At the r²SCAN level, the oxygen interstitial (O_i) in aluminum nitride (AlN) (neutral charge state) shows a dNN(O–N) of 1.47 Å, a k_stretch(O–N) for the nearest N of 22.2 eV/Å², a dNN(O–Al) of 1.73 Å, a k_stretch(O–Al) for the nearest Al of 18.0 eV/Å², an O–Al distance to the 2nd nearest Al atom of 1.82 Å and a bond-stretching force constant between oxygen and its 2nd closest aluminum atom of 10.6 eV/Å².